Computed values

* CH3Br* → CH3* + Br* on N/Ti-terminated TiN(100): rev-vdW-DF2 C-Br distance in the transition state (breaking bond) 2.53 Å, magnitude of the transition state's imaginary frequency (rigid slab) 182 cm-1, net Bader charge on the adsorbate in the transition state -0.51 e, zero-point correction to the forward barrier -0.12 eV
* the reaction CH3Br* → CH3* + Br* on Mo(111): rev-vdW-DF2 C-Br distance in the transition state (breaking bond) 2.23 Å, magnitude of the transition state's imaginary frequency (rigid slab) 151 cm-1, net Bader charge on the adsorbate in the transition state -0.30 e, zero-point correction to the forward barrier -0.05 eV